transition-state theory on rev-vdW-DF2//r²SCAN+rVV10 (no better than guessing on published processes) predicts that the initial uptake of tris(acetylacetonato)ruthenium with no inhibitor on amorphous MoO3 with 4.1 OH per nm² (a model of molybdenum's native oxide) versus amorphous Si3N4 with 4.3 NH2 and 4.3 NH per nm² (precursor at 10 Pa) (remark: this method missed its lab check on sticking probabilities; first steps on ideal surfaces, not a film's selectivity; one patch of a glass that a learned potential made; the slab has a lower form; this approach missed its lab check on selectivity; uptake on oxidised Mo is rough) has a log₁₀ of the uptake-rate ratio of oxidized Mo to Si$_3$N$_4$ at 250 °C of 9.6 and a log₁₀ of the uptake-rate ratio of oxidized Mo to Si$_3$N$_4$ at 350 °C of 7.8.